Calculated properties

Within LAK on r²SCAN geometries, P42/mnm SnO<sub>2</sub> containing 8.6×10²⁰ Zr atoms/cm³ in place of 3.12% of the Sn atoms (non-SOC calculation, ordered array of neutral impurities, host at its undoped r2SCAN lattice constants) (remark: not checked against measurements) is found to have a mean energy of the second-lowest Zr d level in the conduction band (above the valence band edge) of 5.62 eV, a bottom of the second-lowest Zr d level in the conduction band (above the valence band edge) of 5.22 eV, a top of the second-lowest Zr d level in the conduction band (above the valence band edge) of 6.01 eV, a filling of the second-lowest Zr d level in the conduction band of 0.0 % and a share on Zr of the second-lowest Zr d level in the conduction band of 66 %.